When a neutral Ag vacancy (next to 9 Ag, 2 Ca and 1 Zn) in CaAg11Zn [P-1] (26-atom cell, from the pure elements) is calculated with BEEF-vdW (remark: doubtful: it includes the strain energy of another functional's geometry), the defect formation enthalpy ΔH_f is 0.5 eV.
When a neutral Mo vacancy in MoBr3 [Pmmn] (32-atom cell, Br-rich) is calculated with HSE06 hybrid DFT (remark: doubtful: it includes the strain energy of another functional's geometry), the defect formation enthalpy ΔH_f is 0.2 eV.